a-InGaZnO₄ (low density, 4.75 g/cc), In atom (bonded to 5 O at 2.10 to 2.21 Å), quenched sample no. 4, free of defects; LAK on r2SCAN geometries (remark: such values missed their lab check, which had only other elements; a learned potential made the glass); quadrupole coupling constant C_Q of ¹¹⁵In -172 MHz
amorphous mixed oxide of indium, gallium and zinc in the atomic proportions 4:1:1, In atom (bonded to 5 O; 2.48 Å from the defect) at an O vacancy (charge +2; the missing O was bonded to 3 In and 1 Zn; nearest metals In at 2.4 Å, In at 2.4 Å, In at 2.5 Å, Zn at 2.5 Å and Zn at 3.2 Å); LAK on r2SCAN geometries (remark: such values missed their lab check, which had only other elements; a learned potential made the glass); quadrupole coupling constant C_Q of ¹¹⁵In 448 MHz
amorphous mixed oxide of indium, gallium and zinc in the atomic proportions 10:1:1, In atom (with a share of the trapped electrons; neighbours O at 2.07, 2.17 and 2.32 Å; nearest metal Zn at 2.65 Å; 2.45 Å from the defect) at interstitial H (charge -1; as a hydroxyl; nearest metals In at 2.4 Å, In at 2.5 Å, In at 2.6 Å, In at 2.9 Å and In at 3.1 Å); HSE06 on r2SCAN geometries (remark: such values missed their lab check, which had only other elements; a learned potential made the glass; it may ionize in a larger cell; metals trap two of the electrons, and in HSE06 such forms are almost never as stable as charge +1); quadrupole coupling constant C_Q of ¹¹⁵In 322 MHz; quadrupolar asymmetry parameter ηQ 0.80
amorphous In-Ga-Zn oxide (In:Ga:Zn = 5:1:3), In atom (bonded to 5 O at 2.05 to 2.46 Å), defect-free, quenched sample 3; LAK on r2SCAN geometries (remark: such values missed their lab check, which had only other elements; a learned potential made the glass); quadrupole coupling constant C_Q of ¹¹⁵In 223 MHz
amorphous In-Zn-O with In:Zn = 5:1, In atom (bonded to 5 O; 2.97 Å from the defect) at interstitial H (charge +1; as a hydroxyl; nearest metals In at 2.6 Å, In at 2.7 Å, In at 2.7 Å, In at 2.8 Å and In at 3.0 Å); LAK on r2SCAN geometries (remark: such values missed their lab check, which had only other elements; a learned potential made the glass); quadrupole coupling constant C_Q of ¹¹⁵In 206 MHz
amorphous mixed oxide of indium, gallium and zinc in the atomic proportions 2:2:1, In atom (bonded to 6 O; 2.70 Å from the defect) at interstitial H (charge +1; as a hydroxyl; nearest metals Zn at 2.3 Å, Zn at 2.5 Å, In at 2.7 Å, Ga at 2.9 Å and Ga at 3.0 Å); HSE06 on r2SCAN geometries (remark: such values missed their lab check, which had only other elements; a learned potential made the glass; includes a lasting rearrangement of the glass); quadrupole coupling constant C_Q of ¹¹⁵In -115 MHz
amorphous In-Ga-Zn oxide (In:Ga:Zn = 2:1:1), In atom (bonded to 5 O; 2.99 Å from the defect) at interstitial H (charge -1; as a hydroxyl; nearest metals Zn at 2.4 Å, Zn at 2.5 Å, In at 2.6 Å, In at 2.8 Å and In at 3.0 Å); LAK on r2SCAN geometries (remark: such values missed their lab check, which had only other elements; a learned potential made the glass; metals trap two of the electrons, and in HSE06 such forms are almost never as stable as charge +1); quadrupole coupling constant C_Q of ¹¹⁵In -118 MHz
amorphous In-Zn-O with In:Zn = 1:1, In atom (bonded to 5 O; to 6 O without the defect; 2.59 Å from the defect) at an O vacancy holding two H (charge +2; as one H on metal and a hydroxyl; the missing O was bonded to 4 In; nearest metals In at 2.0 Å, In at 2.1 Å, In at 2.4 Å, In at 2.6 Å and In at 3.5 Å); r²SCAN (remark: such values missed their lab check, which had only other elements; a learned potential made the glass; the sign means little, as η is near 1); quadrupole coupling constant C_Q of ¹¹⁵In 175 MHz; quadrupolar asymmetry parameter ηQ 0.98